Calculated properties

## PdPtAgHg intermetallic [I4/mmm]
r2SCAN meta-GGA results
net spin moment: 0.0 μB/atom

## Bi$_3$SIBr$_2$ [C2/m]
r2SCAN+rVV10 results
net spin moment: 0.0 μB/atom

## orthorhombic MgRb2GeCl6 [Amm2, #38]
r2SCAN+rVV10 results
net spin moment: 0.0 μB/atom

## Ba2CaTeO6 [Fm-3m]
r2SCAN+rVV10 results
net spin moment: 0.0 μB/atom

## NaGe$_6$As$_6$ [C2/m]
r2SCAN meta-GGA results
net spin moment: 0.0 μB/atom

## monoclinic BiLaGeO5 [Cc, #9]
r2SCAN meta-GGA results
net spin moment: 0.0 μB/atom

## NaZnP (sodium zinc phosphide) [R3m]
r2SCAN+rVV10 results
net spin moment: 0.0 μB/atom

## NiBi2Se [R-3m]
DFT (PBEsol) results
net spin moment: 0.0 μB/atom